DFT results

clean Ta(110) surface, surface Ta atom (bonded to 10 Ta, and to C and O of the adsorbate; 0.1 Å above the adsorbate-free surface's top heavy atom) beside intact adsorbed acetic acid, adsorbate coverage of 0.81 per nm²
functional: r2SCAN+rVV10
remark: at best metastable, as a reacted form is lower
smallest bonded Ta–Ta distance: 2.83 angstrom
longest Ta-Ta bond distance: 3.39 angstrom
substrate–adsorbate bond distance d(Ta–C): 2.24 angstrom
substrate–adsorbate bond distance d(Ta–O): 2.39 angstrom